First-principles data

θ-aluminum oxide, vacancy on the O sublattice, on O bonded to 3 Al at 1.79 Å on average, magnetization 1 μB per cell at charge +1 and 0 μB per cell at charge 0, not the lowest-energy form at charge +1 | HISS (remark: one charge is never the lowest (negative U); such values missed their lab check) | relaxation energy (charge +1, from the geometry of charge 0): 1.62 eV | Huang Rhys factor (charge +1, from the geometry of charge 0): 30 | effective phonon energy (charge +1, along the +1/0 configuration coordinate): 47 meV | relaxation energy (charge 0, from the geometry of charge +1): 1.68 eV | Huang Rhys factor (charge 0, from the geometry of charge +1): 28 | effective phonon energy (charge 0, along the +1/0 configuration coordinate): 53 meV
4H-SiC (P63mc), C on Si's site next to Cl on C's site, on the hexagonal site of C and the quasi-cubic site of Si, net spin 0 μB at charge +3 and 1 μB at charge +2, in a metastable form at charge +2 | HISS (remark: such values missed their lab check) | relaxation energy (charge +3, from the geometry of charge +2): 0.43 eV | Huang Rhys factor (charge +3, from the geometry of charge +2): 5.1 | effective phonon energy (charge +3, along the +3/+2 configuration coordinate): 80 meV | relaxation energy (charge +2, from the geometry of charge +3): 0.40 eV | Huang Rhys factor (charge +2, from the geometry of charge +3): 4.9 | effective phonon energy (charge +2, along the +3/+2 configuration coordinate): 76 meV